Computed values

| formula | symmetry | case | theory | remark | formation energy [eV] |
|---|---|---|---|---|---|
| orthorhombic Cd2Zn2S3Se | Fmm2, orthorhombic | neutral native sulfur interstitial (S_i), pure-element reservoirs, 32-atom supercell | DFT (PBEsol) | - | 1.42 |
| tetragonal Ba3Sc2O7 | I4/mmm, tetragonal | neutral lithium interstitial defect (Li_i), pure-element reservoirs, 60-atom supercell | r2SCAN meta-GGA | doubtful: a missing or small moment may come from starting with too little spin, or none | -2.43 |
| trigonal SrAg2SeTe | P3m1, trigonal | neutral tellurium on the selenium site (TeSe), pure-element reservoirs, 30-atom supercell | PET-OMat-S (machine-learned potential) | - | 0.32 |
| ZrW2MoS8 | Cm | neutral W vacancy, 24-atom cell, from the pure elements | r2SCAN+D3(BJ) | - | 6.04 |
| orthorhombic CdHgSSe | Pmn21, orthorhombic | neutral sulfur vacancy (VS), pure-element reservoirs, 32-atom supercell | HSE06 hybrid DFT | - | 1.77 |
| tetragonal MgTaRh2 | I4/mmm, tetragonal | neutral rhodium vacancy (VRh), pure-element reservoirs, 32-atom supercell | PET-OMat-S (machine-learned potential) | - | 2.57 |
| orthorhombic ordered GaSe0.75S0.25 | Pmn21, orthorhombic | neutral selenium vacancy (VSe) (site 2 of 3), pure-element reservoirs, 32-atom supercell | r2SCAN meta-GGA | doubtful: it includes the strain energy of another functional's geometry | 3.05 |
| monoclinic HfPt4S4Se6 | C2/m, monoclinic | neutral sulfur vacancy (VS) (next to 2 Hf and 1 Pt), pure-element reservoirs, 30-atom supercell | rVV10 | - | 2.30 |